First-principles data

When FeKSeS in C2 is calculated with r²SCAN, the highest hole effective mass in any crystal direction is 5.191 m_0 and the energy separation to the next band at the valence band maximum is 0.29 eV.
When Sc5Ga3O12 in Ia-3d is calculated with r²SCAN, the magnetization M is 0.00 μB/atom.
When VSnTlO4 in R3m is calculated with r2SCAN+rVV10, the D_calc is 5.19 g/cm³, the decomposition energy ΔEd (compound minus competing phases) is 125 meV per atom and the atomization energy per atom is 5.04 eV per atom.
When SrCdO2 in I41/amd is calculated with HSE, the average volume per atom is 15.0 Å^3/atom.